Simulation summary

| Crystal | Symmetry | Method | Shear modulus [GPa] | Young's modulus [GPa] |
|---|---|---|---|---|
| HfAsSe | Immm | r2SCAN+rVV10 | 75 | 184 |
| NaCl-type SrSe | - | r2SCAN+rVV10 | 31 | 76 |